First-principles data

crystal & space group & theory & result \\
\hline
RbK2GaI4 & P2/m & r2SCAN+rVV10 & Ga 4p orbital occupancy per atom 1.0; I 5p orbital occupancy per atom 5.6; centroid of the occupied I 5p PDOS (E$_{VBM}$ = 0) -1.20 eV \\
La2PtAu2 & C2/m & DFT (r2SCAN) & La 5d orbital occupancy per atom 2.1; E$_F$-referenced center of mass of the occupied La 5d partial DOS -2.71 eV; La 4f orbital occupancy per atom 0.2; E$_F$-referenced center of mass of the occupied La 4f partial DOS -2.57 eV; Pt 5d orbital occupancy per atom 9.0; E$_F$-referenced center of mass of the occupied Pt 5d partial DOS -3.27 eV \\
Rb3NaF4 & I4/mmm & DFT (r2SCAN) & Rb 4p orbital occupancy per atom 6.0; centroid of the occupied Rb 4p PDOS (E$_{VBM}$ = 0) -7.36 eV; F 2p orbital occupancy per atom 5.8; centroid of the occupied F 2p PDOS (E$_{VBM}$ = 0) -0.47 eV \\
Tl$_3$Ac$_2$Ba & P4/mmm, no. 123 & DFT (r2SCAN) & Tl 6s orbital occupancy per atom 1.4; E$_F$-referenced center of mass of the occupied Tl 6s partial DOS -6.57 eV; Tl 6p orbital occupancy per atom 2.2; E$_F$-referenced center of mass of the occupied Tl 6p partial DOS -1.42 eV \\
Pt$_4$Nb & Imma, no. 74 & DFT (r2SCAN) & Nb 4d orbital occupancy per atom 4.0; E$_F$-referenced center of mass of the occupied Nb 4d partial DOS -3.86 eV; Pt 5d orbital occupancy per atom 8.9; E$_F$-referenced center of mass of the occupied Pt 5d partial DOS -3.90 eV \\
GaMg$_3$Ba$_2$ & R$\bar{3}$m, no. 166 & DFT (r2SCAN) & Ba 5p orbital occupancy per atom 6.0; E$_F$-referenced center of mass of the occupied Ba 5p partial DOS -13.98 eV; Ga 4s orbital occupancy per atom 1.8; E$_F$-referenced center of mass of the occupied Ga 4s partial DOS -5.54 eV; Ga 4p orbital occupancy per atom 3.3; E$_F$-referenced center of mass of the occupied Ga 4p partial DOS -1.36 eV \\
Ir$_6$TaZr & P4/mmm, no. 123 & DFT (r2SCAN) & Zr 4d orbital occupancy per atom 3.1; E$_F$-referenced center of mass of the occupied Zr 4d partial DOS -3.36 eV; Ta 5d orbital occupancy per atom 3.9; E$_F$-referenced center of mass of the occupied Ta 5d partial DOS -3.65 eV; Ir 5d orbital occupancy per atom 7.9; E$_F$-referenced center of mass of the occupied Ir 5d partial DOS -3.29 eV \\
AlNi$_5$B$_2$ & Immm, no. 71 & DFT (r2SCAN) & Ni 3d orbital occupancy per atom 8.8; E$_F$-referenced center of mass of the occupied Ni 3d partial DOS -2.54 eV; Al 3p orbital occupancy per atom 2.3; E$_F$-referenced center of mass of the occupied Al 3p partial DOS -4.20 eV; B 2p orbital occupancy per atom 2.7; E$_F$-referenced center of mass of the occupied B 2p partial DOS -4.82 eV \\